According to r2SCAN+rVV10, an O vacancy near the interface of SiO2 on the polar faces of Al0.25Ga0.75N (1.1 Å into the amorphous SiO2 from interface 2, the N face, (000-1), of Al0.25Ga0.75N against SiO2, total charge 0, reaction: Si-Si + H2O → Si-OH + H-Si) (remark: one path at one site in one model; the bonds that change differ from those named; an end point may not be fully relaxed; the path dips below its end; the reactants have a lower arrangement; not checked against measurements) has a total-energy change from initial to final state of 0.11 eV.
According to HISS, an O vacancy near the interface of SiO2 on Si(001) (0.0 Å into the Si from interface 1, total charge 0, reaction: among the atoms of Si-Si + HCl, a step that breaks Si-Si and Cl-H and forms Si-H, Si-H and Si-Cl) (remark: one path at one site in one model; not checked against measurements) has a total-energy change from initial to final state of 0.64 eV.
According to r2SCAN+rVV10, an As dangling bond (back-bonded to two Ga) near the Al2O3/As-terminated GaAs(001) interface (0.7 Å into the GaAs from interface 1, the upper As-terminated (001) face of GaAs against Al2O3, total charge 0, reaction: among the atoms of As-H + HF, a step that breaks As-H and F-H and forms As-As and H-H) (remark: one path at one site in one model; the start was held apart, and is no minimum; not checked against measurements) has a total-energy change from initial to final state of -1.36 eV.
At the HISS level, an N DB with two Si back bonds and one Ga back bond near the Si3N4/Al0.25Ga0.75N interfaces on the polar faces (1.4 Å into the amorphous Si3N4 from interface 1, the metal face, (0001), of Al0.25Ga0.75N against Si3N4, total charge 0, reaction: N-H → bare N + H on a nearby anion) (remark: one path at one site in one model; not checked against measurements) shows a total-energy change from initial to final state of 1.01 eV.
According to HISS, a regular Hf-O bond near the interface of amorphous HfO2 on monolayer WS2 (2.2 Å into the amorphous HfO2 from interface 1, total charge 0, reaction: Hf-O + HF → Hf-F + H-O) (remark: one path at one site in one model; the start was held apart, and is no minimum; not checked against measurements) has a total-energy change from initial to final state of -1.41 eV.
At the r²SCAN level, threefold-coordinated Ge atom bonded to two Ge and one O, close to the HfO2/Ge(001) interface (0.4 Å into the Ge from interface 2, the lower (001) face of Ge against HfO2, total charge 0, reaction: Ge-H + H′2 → Ge-H′ + HH′) (remark: one path at one site in one model; an end point may not be fully relaxed; the path dips below its start; not checked against measurements) shows a total-energy change from initial to final state of 0.00 eV.
According to HSE06, a regular Si-O bond near the interface of SiO2-covered polar 4H-SiC faces (model 3) (0.2 Å into the amorphous SiO2 from interface 1, the Si face, (0001), of 4H-SiC against SiO2, total charge 0, reaction: Si-O + H2O → Si-OH + H-O) (remark: one path at one site in one model; an end point may not be fully relaxed; not checked against measurements) has a total-energy change from initial to final state of -0.23 eV.
According to HSE06, a regular O atom near the interface of amorphous SiO2 on rutile SnO2(101) (0.8 Å into the amorphous SiO2 from interface 1, total charge +1, reaction: O-H → H on another O, sought towards the channel's middle) (remark: one path at one site in one model; not checked against measurements) has a total-energy change from initial to final state of 0.73 eV.
According to HSE06, an undercoordinated As atom with a dangling bond and back bonds to two Ga and one In near the interface between Al2O3 and (110) In0.5Ga0.5As (1.1 Å into the In0.5Ga0.5As from interface 2, the lower (110) face of In0.5Ga0.5As against Al2O3, total charge 0, reaction: As-H → bare As + H on a nearby anion) (remark: one path at one site in one model; an end point may not be fully relaxed; the path dips below its start; not checked against measurements) has a total-energy change from initial to final state of 0.06 eV.
According to HISS, a regular Ga-O bond near the interface of SiO2 on the polar faces of GaN (0.0 Å into the GaN from interface 1, the Ga face, (0001), of GaN against SiO2, total charge 0, reaction: among the atoms of Ga-O + HF, a step that breaks Ga-O, Ga-F and O-H and forms Ga-F, Ga-O and O-H) (remark: one path at one site in one model; not checked against measurements) has a total-energy change from initial to final state of -0.69 eV.
At the HSE06 level, a regular Hf-O bond near the interface of HfO2/nitrided SiO2 on Si(001) (1.1 Å into the amorphous SiO2 from interface 2, the first interface of SiO2 with HfO2, total charge 0, reaction: Hf-O + HF → Hf-F + H-O) (remark: one path at one site in one model; may include a change elsewhere in the stack; not checked against measurements) shows a total-energy change from initial to final state of 1.78 eV.
According to r²SCAN, a Si dangling bond (backed by two Si and one Ge, a centre of the Pb family) near the interface of SiO2 layer on Si0.5Ge0.5(001) strained to match silicon in-plane (0.9 Å into the Si0.5Ge0.5 from interface 1, total charge 0, reaction: Si-H → bare Si + H in a nearby bond) (remark: one path at one site in one model; the products have a lower arrangement; the same calculation in HSE06 missed its lab check) has a total-energy change from initial to final state of 1.88 eV.